compound, system, method, remark, polar cation–anion off-centring along the film normal in cation layer 2 [Å], polar cation–anion off-centring along the film normal in cation layer 3 [Å], polar cation–anion off-centring along the film normal in cation layer 4 [Å], polar cation–anion off-centring along the film normal in cation layer 5 [Å], polar cation–anion off-centring along the film normal in cation layer 6 [Å], polar cation–anion off-centring along the film normal in cation layer 7 [Å]
a shorted capacitor of polar (Pca21) Hf0.5Zr0.5O2 (001) between Ti-ended TiN(111) electrodes, "8 cation planes thick, ordered alloy, at -2% biaxial strain, rock-salt TiN strained to fit the film, abrupt single-domain model, polarization counted from cubic fluorite, planes counted from the interface that the polarization points away from", r2SCAN+rVV10, not checked against measurements, 0.26, 0.28, 0.28, 0.28, 0.28, 0.27